We ran r2SCAN with HSE06 band edges on a F-site vacancy (V_{F}) in Na3Sn2ClF6 (R-3c, no. 167) (in the growth limit that most favours this defect) and found that its defect formation energy with EF halfway between the VBM and CBM is 0.75 eV. When a La2ScAlS6(010) slab (P2_1/c, no. 14) (S-terminated, with S and La beneath) is calculated with r²SCAN, the outward shift δz of outer S atoms with respect to mid-slab is -0.21 Å. When a C9H7AgBF4N7(100) slab (P2_1/m, no. 11) (terminated by 2 H, with 2 H, 2 C (out of C4N2), 2 C, 2 C, 3 N, 2 H, C2N2 (out of C4N2), F and F beneath) is calculated with r2SCAN+rVV10, the outward shift δz of outer H atoms with respect to mid-slab is -0.62 Å. When an Al-for-Zn substitution (Al_{Zn}) in ordered Cd0.2Zn0.8Te0.8Se0.2 (Imm2, no. 44) (4d site at (0, 0.4, 0.03)) is calculated with HSE06, the charge-state transition level (+/0) referenced to the VBM is 2.01 eV and the charge-state transition level (+/0) under the CBM is 0.02 eV. When Cu migration by the vacancy mechanism in CuAl2O4 (Fd-3m) (charge: 2, path: the easiest) is calculated with r2SCAN on a learned potential's paths, the migration energy is 0.54 eV. When Si vacancy in Ag2HgSiS4 (Pmn21) (in the growth that favours it most) is calculated with r2SCAN with HSE06 band edges (remark: further charges may be stable), the E_f(q = +3, EF = E_VBM) is 0.59 eV, the E_f(q = +2, EF = E_VBM) is 0.45 eV, the E_f(q = +1, EF = E_VBM) is 1.22 eV, the E_f(q = 0, EF = E_VBM) is 1.89 eV, the E_f(q = -1, EF = E_VBM) is 3.05 eV and the E_f(q = -2, EF = E_VBM) is 4.14 eV. When the Nb–Ga complex (Nb_{Zr}–Ga_{Zr}) in monoclinic ZrO2 is calculated with HSE06 (remark: the host may rearrange around Ga_Zr–Nb_Zr(+2); the host may rearrange around Ga_Zr(+2)), the binding energy Eb (isolated defects minus complex) for Fermi level at the host's own trapped hole's level is -0.04 eV. We ran HSE06 on a Zn3Mn3O8(20-1) slab (C2/m, no. 12) (Zn-terminated, with O beneath, from the bulk band edges) and found that its VBM depth below vacuum is 6.52 eV.